Computed values

compound & space group & system & theory & remark & result \\
\hline
As₄Ni₈TiZr & No. 65 & - & DFT-PBE & doubtful: it includes the strain energy of another functional's geometry & formation enthalpy -0.4 eV/atom \\
(001) C49 HfSi₂ surface & - & film thickness 7.3 Å & DFT-PBE & - & density of electronic states g(E) within roughly 0.2 eV on either side of the Fermi level 0.354 states/eV per atom \\
ordered Mg₀.₅Zn₀.₅Br₂ & No. 10 & sheet, layer count 1 & PBE+D3(BJ) & - & hole eff. mass (directional harmonic avg.) 0.819 mₑ \\
In & - & (001) film, thickness ~7 Å, Ni replacing the outermost In atoms & DFT (LDA) & - & net magnetic moment μ 0.0 μB per atom \\